First-principles data

compound, symmetry, case, theory, remark, result
Co2Te2O9, No. 43, -, PBE+U, -, "calculated lowest unoccupied minus highest occupied band energy on the Brillouin-zone sampling grid (can exceed the band gap, 0 if smaller than 0.1 eV) 0.00 eV"
Fe3Pt2Co3, P-4m2, -1% biaxial strain in the (001) plane, DFT-PBE, -, cell volume per atom 12.5 A^3/atom
Fe4GaAlB4, No. 65, -, MACE-MPA-0 (machine-learned potential), -, cell volume per atom 8.8 A^3/atom
Au3In3N2Bi2, No. 99, -, DFT-PBE, -, DOS near EF (about ±0.2 eV) 0.463 states/eV per atom
rutile HfO2, -, -3% uniaxial strain along [100], CHGNet 0.3.0 (machine-learned potential), -, E_strain 4.192 meV atom⁻¹; tension-positive uniaxial stress -3.372 GPa
ZrSi3O8, Fmm2, +3% biaxial strain in the (100) plane, AM05, doubtful, directionally averaged hole effective mass (harmonic mean) 1.686 m0
AgIn, No. 12, -1.5% biaxial strain in the (001) plane, LDA (VWN), -, calculated band gap 0.00 eV
TaNO, No. 12, -1.6% uniaxial strain along [001], DFT-PBEsol, -, directionally averaged hole effective mass (harmonic mean) 1.056 m0; E_strain 3.102 meV atom⁻¹; tension-positive uniaxial stress -4.419 GPa